the reaction Cu(CF2C(O)CHC(CF3)O)(cod)* → Cu(CF2C(O)CHC(CF3)O)* + cod* on Al/Cu-terminated η2-CuAl(001) (axes b < c < a), cod: 1,5-cyclooctadiene by optB88-vdW//rev-vdW-DF2 (remark: the same calculation in rev-vdW-DF2 missed its lab check; only an estimate, as no saddle converged) -> intrinsic activation energy of the surface step, from the adsorbed reactant 0.94 eV
amorphous Ga2O3, Ga atom (bonded to 4 O; 3.90 Å from the defect) at an O vacancy (charge 0; the missing O was bonded to 3 Ga; nearest metals Ga at 1.6 Å, Ga at 1.7 Å, Ga at 1.8 Å, Ga at 3.2 Å and Ga at 3.4 Å) by LAK on r2SCAN geometries (remark: such values missed their lab check; a learned potential made the glass) -> NQCC C_Q for Ga-71 -19.4 MHz
tetragonal AlInP$_{2}$ in P-4m2, Na interstitial by r2SCAN with HSE06 band edges + a hydrogenic model with r2SCAN's band mass (remark: a lower state may be missing) -> charge-state transition level (+1/0) referenced to the VBM 2.22 eV, charge-state transition level (+1/0) under the CBM 0.05 eV
near-interface V_Si for HfO$_{2}$/SiO$_{2}$ on Si$_{0.75}$Ge$_{0.25}$(001) with the in-plane lattice constant of Si, 3.1 Å into the Si0.75Ge0.25 from interface 4, the lower (001) face of Si0.75Ge0.25 against SiO2, at a site bonded to 2 Ge + 2 Si, Fermi level at the VBM of Si0.75Ge0.25, against Si by HSE (remark: one site in one model; a nearby site is lower; a lower state of another sort isn't counted; not converged with the cell's size; not checked against measurements) -> formation energy (q = +1) 3.66 eV
gaseous IrBr(CO)2, name: bromodicarbonyliridium by binary-encounter-Bethe (BEB) theory on G0W0 levels//ωB97X-D3(BJ) (remark: not checked against measurements) -> peak electron-impact TICS 16.0 Å², incident electron energy at maximum ionization cross section 77 eV
ZrF$_{4}$ (amorphous), reaction Zr* + 4 F* + 2 PMe3(g) → Zr vacancy + ZrF4(PMe3)2(g) at a top Zr atom (originally bonded to 6 F), lateral cell area of 1.39 nm² by rev-vdW-DF2//r2SCAN+rVV10 (remark: not checked against measurements; one site of one small amorphous model) -> energy of the overall reaction per atom removed 0.98 eV
OH-terminated α-cristobalite SiO$_{2}$(101) with 4.9 single Si-OH groups per nm², band of the O-H stretch of hydrogen-bonded OH bonded to Si (one mode per cell) at the reacting site after the step O-HfCl3* + O → O-HfOCl2* + Cl (earlier: HfCl4 binds at O-H and loses Cl as HCl), lateral cell size 1.6 nm² by GGA-PBEsol (remark: such values missed their lab check in r2SCAN+rVV10; the product may have lower forms) -> harmonic frequency 2879 cm-1
monoclinic zirconium(IV) oxide, N interstitial, spin state with total moment 1 μB for defect charge +4 and 0 μB for defect charge +3, metastable form of the defect at charge +3 by HSE (remark: one charge is never the lowest (negative U); the host also self-traps holes; from an extrapolated curve; such barriers missed their lab check, and real ones can be far lower) -> height of the crossing point above the initial-state minimum in the configuration coordinate diagram, hole capture at q = +3 0.11 eV, Marcus barrier for hole capture in charge state +3 0.12 eV
α-Al2O3 in R-3c, Tc on Al's site, charge +1, spin 3/2, about C3 symmetry, nucleus: Tc with 6 O at 1.96 to 2.00 Å, part of the defect and with the most spin by DD-PBE0 on HSE06 geometries -> atomic spin population (Voronoi partitioning) 2.414 electrons
crystalline InGaZnO$_{4}$ (R3m) at a substitutional I doping level of 3.1×10²¹/cm³ (O-site fraction 6.25%), Ga/Zn layer-ordered crystal, charge-neutral dopants repeated periodically, Ga_1Zn_3-coordinated site, cell at the pristine-host r2SCAN lattice, spin-orbit omitted by TASK on r2SCAN geometries (remark: not checked against measurements; the structure may be peculiar to so small a cell; its carriers are neither clearly free nor bound; the valence band edge is ill-defined) -> mean position of the I p level within the valence band, referenced to E$_{v}$ -0.16 eV, bottom of the I p level in the valence band (above the valence band edge) -0.54 eV, top of the I p level in the valence band above the valence band edge 0.08 eV, occupation of the I p level in the valence band 100 %, share on I of the I p level in the valence band 29 %
gaseous GeH3(OiPr), name: isopropoxygermane by binary-encounter-Bethe (BEB) theory on G0W0 levels//ωB97X-D3(BJ) (remark: not checked against measurements) -> electron-impact ionization rate constant (Maxwellian EEDF, T$_{e}$ = 2 eV) 2.5e-16 m³/s, electron-impact ionization rate constant (Maxwellian EEDF, T$_{e}$ = 3 eV) 2.4e-15 m³/s, electron-impact ionization rate constant (Maxwellian EEDF, T$_{e}$ = 5 eV) 1.8e-14 m³/s, electron-impact ionization rate constant (Maxwellian EEDF, T$_{e}$ = 10 eV) 1e-13 m³/s
bare Ge(100), with buckled dimers (p(2×2)), surface Ge atom (bonded to 3 Ge, and to Ga of the adsorbate; 0.2 Å below the adsorbate-free surface's top heavy atom) beside intact adsorbed GaEt3, coverage 0.78 per nm² by r2SCAN+rVV10 (remark: at best metastable, as a reacted form is lower) -> length of the shortest germanium–germanium bond 2.48 Å, longest Ge–Ge bond 2.50 Å, Ge(surface)-Ga(adsorbate) bond distance 2.62 Å
gaseous ZrMeCl3, name: trichloro(methyl)zirconium by binary-encounter-Bethe (BEB) theory on G0W0 levels//ωB97X-D3(BJ) (remark: not checked against measurements) -> peak electron-impact TICS 17.6 Å², incident electron energy at maximum ionization cross section 70 eV
HfSiO$_{4}$/Si(001) interface, Si dangling bond (backed by two Si and one O) (charge 0; spin moment 1 μB; 0.6 Å into the Si from the interface; nearest its centre are Si at 0.0 Å, O at 1.7 Å and Si at 2.3 Å) in a stack by PBEsol on HSE06 geometries (remark: atoms' shifts narrowly missed their lab check; one small model of the interface) -> defect-induced Si 2p core-level binding-energy shift without final-state effects, for an individual atom 0.0 Å from the defect centre 0.22 eV, defect-induced O 1s core-level binding-energy shift without final-state effects, for an individual atom 1.7 Å from the defect centre 0.08 eV, average initial-state Si 2p BE shift due to the defect for 2 atoms 2.3 Å from its center 0.10 eV, defect-induced Si 2p core-level binding-energy shift without final-state effects, for an individual atom 3.1 Å from the defect centre 0.03 eV, defect-induced O 1s core-level binding-energy shift without final-state effects, for an individual atom 3.4 Å from the defect centre -0.11 eV, defect-induced Si 2p core-level binding-energy shift without final-state effects, for an individual atom 3.6 Å from the defect centre 0.04 eV
amorphous Ga-Zn oxide (Ga:Zn = 2:1), O atom (neighbours Ga at 1.79 Å (which has 4 O), Ga at 1.83 Å (4 O), Zn at 1.96 Å (4 O)), defect-free, quenched sample 4, 1 eV broadening, energy scale calibrated to ZnO's measured peak by LAK with a full core hole on r2SCAN geometries (remark: such values missed their lab check; a learned potential made the glass) -> leading-edge position of the O K-edge XAS at σ$_{abs}$ = 0.25 Mb 532.86 eV, normalized first moment of the O K-edge XAS spectrum over 528–548 eV 538.83 eV, position of the 1st of 2 absorption peaks at the O K edge 536.4 eV, O K-edge NEXAFS peak energy (2nd peak out of 2) 541.8 eV
cubic yttrium sesquioxide in Ia-3, N-for-O substitution adjacent to a Si-for-Y substitution, charge 0, C1 symmetry, local vibrational mode: the highest of 4, mainly a stretch of Si-N by HSE06 at r2SCAN's lattice (remark: its lab check passed, but had no case like this) -> harmonic vibrational frequency 797 cm-1